Simulation summary

* Ga₂MgS₂Te₂ (P1, no. 1): r²SCAN E_f -0.81 eV atom⁻¹
* Ge₈S₃Se₅ (P1, no. 1), neutral missing Ge atom (site 6 of 6), 32 atoms/cell: HSE (remark: doubtful: the moment doesn't fit the electron count, so bands are partly filled on this k-mesh) calculated maximum bandgap in the neighbourhood of the Fermi energy 1.378 eV, calculated E_gap (HOMO-LUMO) 0.000 eV, total spin magnetic moment of the cell 0.500 Bohr magnetons, maximum atom-resolved spin moment 0.054 Bohr magnetons
* RhBi2 (P-1), neutral O interstitial, 24-atom cell: r²SCAN maximum host-atom displacement Δr_max 0.247 Å
* Mg₂O₃Zn (P4/mmm, no. 123): TASK calculated maximum bandgap in the neighbourhood of the Fermi energy 3.959 eV, calculated E_gap (HOMO-LUMO) 3.959 eV
* Fe5C2 (C2/c), (001) surface, 12.2 Å film: PBEsol+DMFT largest lasting magnetic moment of any d shell in the paramagnetic regime 2.321 Bohr magnetons, highest instantaneous on-site magnetic moment of the d electrons 2.648 Bohr magnetons
* CuNiSb₂Sr₂ (P6̄m2, no. 187): HSE (remark: doubtful) density of electronic states g(E) within roughly 0.4 eV on either side of the Fermi level 0.260 states/eV per atom
* Cu2GeS3 (Cmc21), In substituting for Ge, 1 in 6: GGA-PBEsol energy of substitution -0.30 eV
* InLa₂Pt₄Si₃ (C222, no. 21): HSE density of electronic states g(E) within roughly 0.4 eV on either side of the Fermi level 0.407 states/eV per atom
* β1-F₆K₂U: PBEsol+U magnetic moment per atom 0.22 μB per atom
* Au₃Bi₂KRb₂ (R3̄m, no. 166), neutral antisite Rb on the K sublattice, 32 atoms/cell: GAM calculated maximum bandgap in the neighbourhood of the Fermi energy 1.035 eV, calculated E_gap (HOMO-LUMO) 1.035 eV
* GeS₄Sc₅, (110) thin film, film thickness ~12 Å, {210}-oriented with respect to the parent cubic axes, In in place of the outermost Sc: optB88-vdW density of electronic states g(E) within roughly 0.2 eV on either side of the Fermi level 0.240 states/eV per atom
* N₂O₃Sc₆ (C2/m, no. 12): LDA (remark: doubtful: it includes the strain energy of another functional's geometry) mixing energy relative to Sc₆N₅ and Sc₆O₅ in the C2/m structure -66.35 meV/atom